Simulation summary

crystal & symmetry & case & theory & average volume per atom [Å^3/atom] \\
\hline
YSc3InN5 & Cmmm & - & DFT (PBEsol) & 12.2 \\
Hf1 S4 Zr1 & P-3m1, trigonal & +4.5% (0001) biaxial strain & DFT-LDA & 22.4 \\